Ba₂La₄S₅O₃ (Cm) by PBEsol+D3 (remark: doubtful: it includes the strain energy of another functional's geometry) → formation energy referenced to the Fd3̄m phases of BaLa₂O₄ and BaLa₂S₄ 18.84 meV atom⁻¹
Ba₂La₄S₇O (R3m) by PBEsol+D3 (remark: doubtful: it includes the strain energy of another functional's geometry) → formation energy referenced to the Fd3̄m phases of BaLa₂O₄ and BaLa₂S₄ 20.60 meV atom⁻¹
Ba₂La₄SO₇ (R3m) by GGA-PBEsol (remark: doubtful: the cell and its end members may not have kept one structure) → formation energy referenced to the Fd3̄m phases of BaLa₂O₄ and BaLa₂S₄ 22.72 meV atom⁻¹